Computed values

With LAK with a full core hole on r2SCAN geometries, we obtain for the O atom (of those within 4 Å) whose 1s level changes most at an O vacancy (charge 0) in amorphous InGaZnO_x (In/Ga/Zn molar ratio 5/1/6) (remark: such values missed their lab check; a learned potential made the glass; some sites may ionize in a larger cell; some sites include a lasting rearrangement of the glass) a site-averaged O K-edge XANES onset energy (15 sites, 0.25 Mb cross-section criterion, 1 eV broadening, energy scale aligned with the measured ZnO peak) of 531.55 eV, a lowest O K-edge XAS onset energy among 15 sites (at a cross section of 0.25 Mb, broadened by 1 eV, aligned to the experimental ZnO peak) of 530.72 eV, a highest O K-edge XAS onset energy among 15 sites (at a cross section of 0.25 Mb, broadened by 1 eV, aligned to the experimental ZnO peak) of 532.51 eV, a standard deviation (1σ) of the O K-edge absorption onset over 15 sites of 0.53 eV, a mean O K-edge centroid energy for 15 sites (528–548 eV window, 1 eV broadening, calibrated against the experimental ZnO peak) of 538.36 eV and a lowest O K-edge XAS centroid among 15 sites (528–548 eV window, 1 eV broadening, aligned to the experimental peak of ZnO) of 537.86 eV.